At the r2SCAN level, orthorhombic MgCr<sub>2</sub>B<sub>6</sub> in Immm shows a bulk modulus B of 173 GPa.

At the r2SCAN level, NiPt3Si4 in Pm shows a formation energy of -0.6 eV atom⁻¹.

According to HSE06, orthorhombic Te<sub>2</sub>SeO<sub>7</sub> in Pmn2<sub>1</sub> has a calculated smallest valence-to-conduction band separation at the same k-point of 4.62 eV.

According to r2SCAN, tetragonal MgZn<sub>3</sub>Te<sub>4</sub> in I-42m has a mass density of 5.08 g cm⁻³, a signed distance to the hull of all other phases (positive above) of 13 meV atom⁻¹ and a cohesive energy (E<sub>coh</sub>) of 2.58 eV atom⁻¹.

At the r2SCAN level, trigonal Mg<sub>3</sub>SeS<sub>2</sub> in P-3m1 shows a shear modulus G of 53 GPa and a Young's modulus (Y) of 129 GPa.

According to r2SCAN, olivine cadmium orthogermanate has a net magnetization of 0.0 μ_B/atom.

At the perturbation theory (r²SCAN) level, cubic Mg<sub>4</sub>Te<sub>3</sub>Se in P-43m (temperature: 300, bands: hse06, carriers: electrons, doping: 19) shows a high-frequency dielectric constant ε<sub>∞</sub> used in the AMSET calculation of 4.8.

According to DD-r²SCANH with spin-orbit coupling, zinc-blende magnesium telluride has a calculated VBM–CBM gap of 3.9 eV. Measurements on MgTe (F-43m) find a band gap of 3.4 eV (zincblende, direct, low temperature).

According to strained cells' levels (r²SCAN, without spin-orbit coupling), monoclinic mercurous tungstate (Hg<sub>2</sub>WO<sub>4</sub>) in C2/c has a hole deformation potential Ξ<sub>h</sub> of 4.1 eV.

According to optB86b-vdW, hexagonal LaIr in P6<sub>3</sub>/mmc has a net magnetization of 0.0 μ_B/atom.

According to r2SCAN, monoclinic Er<sub>3</sub>Co<sub>2</sub>Ge<sub>4</sub> in C2/m has a formation energy of -0.7 eV atom⁻¹.

At the r²SCAN+rVV10 level, monoclinic Sc<sub>3</sub>S<sub>4</sub> in C2/m shows a transparency bandwidth above the lowest plasmon energy of 0.12 eV, a bandwidth of hyperbolic dispersion of 0.00 eV, a CIELAB chroma of 15, a CIELAB L* of 51, an a* (+ red, − green) of -4 and a b* color value (+ yellow, − blue) of -14.